First-principles data

PBEsol gives the Ti-Au-Zn compound TiAu₄Zn₃ (P4/mmm) a calculated bandgap energy of 0.00 eV.
DSH gives NaLiAg2HfS4 (P-42m) a calculated bandgap energy of 3.76 eV.